Simulation summary

1. NiAl [Pm-3m, no. 221], step edge parallel to [001] between (110) terraces, unreconstructed, one layer high, from the vicinal (210) surface with terraces 6.1 Å wide, second lowest-energy edge termination in PBEsol at midway chemical potentials, whose least coordinated atom is Ni with 8 neighbours, with 0.5 fewer Al atoms per period than the crystal and its terraces would have, for the Al atom with 10 neighbours within 2.98 Å: PBEsol displacement Δz from the ideal bulk site along the outward normal of the vicinal surface 0.06 Å, mean bond strain with respect to the bulk crystal 0.4 %